Calculated properties

formula, space group, case, theory, remark, result
trigonal SrFe₂O₆, No. 162, -, TASK, not the ground state, computed bandgap energy 1.42 eV
rhombohedral ordered Ta₁.₅Nb₁.₅Pt(10-10) surface, No. 155, t_film = 10.5 Å, DFT (r2SCAN), -, workfunction 4.05 eV